Simulation summary

| compound | space group | system | theory | remark | surface energy [J m-2] |
|---|---|---|---|---|---|
| Ir8Pt(1 0 0) surface | #139 | 8.1 Å film | PBEsol | - | 3.34 |
| Sc6Sn2O(1 1 1) surface | #225 | 20.5 Å film | MS-PBEl | doubtful: it includes the strain energy of another functional's geometry | 1.11 |
| Ca3Mg4Sc(1 1 0) surface | #123 | 10.7 Å film | r²SCAN | - | 0.72 |
| orthorhombic GdF3(0 1 0) surface | - | 3.5 Å film | PBEsol | - | 0.48 |
| Y4CSn2(1 0 0) surface | #139 | 11.8 Å film | PBEsol | - | 1.22 |
| RuCuGa2(1 1 0) surface | #123 | 4.4 Å film | SevenNet-l3i5 (machine-learned potential) | - | 1.08 |
| Ga2PSb(0 1 0) surface | #8 | 10.2 Å film | MS-B86bl | doubtful: it includes the strain energy of another functional's geometry | 0.49 |
| ScCo2(10-10) surface | #194 | 8.2 Å film | PBEsol | - | 2.19 |
| Na3Ba3PBi2 | P-62m | (10-10) surface, 14.5 Å film | HISS | doubtful: it includes the strain energy of another functional's geometry | 0.60 |
| Sc4Te4Se(1 1 0) surface | #12 | 7.5 Å film | r2SCAN+SOC | doubtful: it includes the strain energy of another functional's geometry | 0.95 |
| Ag2In3Bi(1 1 0) surface | #42 | 4.9 Å film | r²SCAN | - | 0.45 |
| Ti3C2N(0 1 0) surface | #71 | 8.5 Å film | HSE06 | doubtful: it includes the strain energy of another functional's geometry | 1.63 |
| In4Sn | P4/nbm | (100) surface, 12.9 Å film | r²SCAN | - | 0.50 |
| CaSn2S3(1 1 0) surface | #139 | 11.4 Å film | optPBE-vdW | doubtful: it includes the strain energy of another functional's geometry | 0.29 |
| CaCoNi2Ga4(11-20) surface | #166 | 4.0 Å film | HSE12s | doubtful: it includes the strain energy of another functional's geometry | 1.23 |
| MnFe3Co(0 1 0) surface | #8 | 5.9 Å film | r²SCAN | doubtful | 2.37 |
| Ge2HfTiO6(11-20) surface | #160 | 11.2 Å film | HSE06 | - | 0.53 |
| Ba4SnP(1 0 1) surface | #123 | 18.2 Å film | HSE06 | doubtful: it includes the strain energy of another functional's geometry | 0.33 |
| AuAg3(0 1 0) surface | #12 | 8.6 Å film | r²SCAN | - | 1.08 |
| Ti2NbPd8(0 0 1) surface | #12 | 12.0 Å film | PET-MAD-S 1.6 (machine-learned potential) | - | 1.94 |
| HfPtGe(10-10) surface | #189 | 5.8 Å film | PBEsol | - | 2.28 |
| Y2Al3Si2(1 0 0) surface | #12 | 9.9 Å film | r²SCAN | - | 1.31 |
| CoNiSi4(1 0 0) surface | #59 | 7.5 Å film | PBEsol | - | 1.77 |
| TiPtAu | I4mm | (110) surface, 11.8 Å film | r²SCAN | - | 1.53 |
| HfNb2Mo8(1 0 0) surface | #12 | 7.8 Å film | r²SCAN | - | 3.18 |
| TaCo2B4(0 0 1) surface | #71 | 6.2 Å film | PET-OMat-S (machine-learned potential) | - | 2.37 |
| Sr4BiBr5(0 1 0) surface | #12 | 9.2 Å film | r²SCAN | - | 0.39 |
| Pd2Au3CuSn6(1 1 0) surface | #12 | 4.1 Å film | PBEsol | - | 0.81 |
| Pt2Cu | Cmcm | (001) surface, 7.7 Å film | PET-OMat-S (machine-learned potential) | - | 1.88 |
| TlSe-type KInS2(1 0 1) surface | #140 | 12.6 Å film | PBEsol+D3 | doubtful: it includes the strain energy of another functional's geometry | 0.66 |
| Ag3Al7(1 1 0) surface | #12 | 5.8 Å film | EAM (force field) | - | 1.15 |
| Nb3In | P4/mmm | (110) surface, 9.6 Å film | PBEsol | - | 1.97 |